## orthorhombic NaCu₃ZrSe₂S₂ [Cmm2, No. 35]
LMBJ results
mean electron mass: 1.34 electron masses